Simulation summary

Q: What does optB88-vdW//r2SCAN+rVV10 give for the reaction Cu(hfac)2 → Cu(hfac)* + hfac* (Cu(hfac)2 = bis(hexafluoroacetylacetonato)copper) at a full inhibitor layer of (dimethylamino)trimethylsilane (bound by SiMe3(NMe2) → SiC5H14N* + ½ H2; 1.9 per nm²), less one molecule per cell, on bare Ru(0001) (1.57 nm² cell) (remark: not checked against measurements)?
A: The ΔE, separated reactants → adsorbed products is -4.21 eV.